BiOBr/In2Se3-tet bilayer; r2SCAN+rVV10 with HSE06 band edges (remark: this method failed a lab check: barrier for holes); hole barrier from the lower sheet into the upper 2.47 eV